DFT results

[HSE06] TiRu2IrCo4 intermetallic in #12, zinc replacing cobalt (site 1 of 3), 1/16 substitution (remark: doubtful: it includes the strain energy of another functional's geometry): substitutional energy = -14.0 eV
[DD-RSH-CAM] gold bismuth oxide (AuBiO2) in #12, neutral bismuth-on-gold antisite (site 2 of 2), periodic cell with 32 atoms (remark: doubtful: differences from other cells or methods may come from unequal k-meshes, smearings or other settings): largest atomic spin magnetic moment = 0.373 μB
[rev-vdW-DF2] NP-LaPdSn (remark: doubtful: it includes the strain energy of another functional's geometry): formation energy per atom = -0.8 eV/atom
[r2SCAN] yttrium zirconium nitride (Y3Zr2N4) in #164, neutral zirconium-on-yttrium antisite (6-fold site), relative to the pure elements, supercell of 36 atoms: E_f = 0.3 eV
[PBEsol] Sr6GeN2 (010) surface in #12, film 10.5 angstroms in thickness: surface energy = 0.4 J/m2
[r2SCAN] V4WIr5 intermetallic in #123: formation energy per atom = -0.5 eV/atom
[r2SCAN+SOC] IrRhPd intermetallic in #164, (10-10) slab, film 4.7 angstroms in thickness: E_vac − E_F = 5.1 eV
[optB88-vdW] Mo2Rh2Pt5 intermetallic in #12 (remark: doubtful: it includes the strain energy of another functional's geometry): formation energy per atom = -0.3 eV/atom
[PBEsol] Sr5Se4Te in I4/m, (100) surface, 9.9 Å film: calculated band gap E_g = 2.0 eV
[vdW-DF-C09] TiMn2Ga5 intermetallic in #139: N(E) within ~0.2 eV of E_F = 0.431 states/eV per atom, near-E_F spin polarization = -3.17 %, largest atomic spin magnetic moment = 2.243 μB
[HSE06] KNaZn3O4 in Cm, neutral O vacancy (next to 2 Na and 2 Zn), 27-atom cell: calculated widest band gap in the vicinity of the Fermi level = 1.818 eV, calculated ε(lowest unoccupied) − ε(highest occupied) = 1.818 eV
[HSE06] W4Ni3 intermetallic in #1, niobium replacing tungsten (site 2 of 4), 1/16 substitution: substitutional energy = -0.4 eV